DFT results

We ran r²SCAN with HSE06 band edges on substitutional dysprosium on the germanium site in chalcopyrite BeGeN2 (remark: further charges may be stable) and found that its unpaired electron count excluding 4f shells at charge 0 is 1 and its unpaired electron count excluding 4f shells at charge -1 is 0.00. When Ho on Cu's site in Cu2GaAlO4 (space group P-3m1) is calculated with r²SCAN with HSE06 band edges (remark: further charges may be stable), the unpaired electron count excluding 4f shells at charge +2 is 0.00, the unpaired electron count excluding 4f shells at charge +1 is 1 and the unpaired electron count excluding 4f shells at charge 0 is 0.00. We ran r²SCAN with HSE06 band edges on a substitutional promethium impurity at the gallium site (Pm<sub>Ga</sub>) in ordered Ga<sub>1.75</sub>Al<sub>0.25</sub>O<sub>3</sub> (space group P-1) (site 2i at 0.28 0.04 0.04) and found that its unpaired electron count excluding 4f shells at charge +1 is 1 and its unpaired electron count excluding 4f shells at charge 0 is 0.00. When a substitutional holmium impurity at the hafnium site (Ho<sub>Hf</sub>) in monoclinic HfO<sub>2</sub> (space group P2<sub>1</sub>/c) is calculated with r²SCAN with HSE06 band edges, the unpaired electron count excluding 4f shells at charge +1 is 0.00, the unpaired electron count excluding 4f shells at charge 0 is 1 and the unpaired electron count excluding 4f shells at charge -1 is 0.00.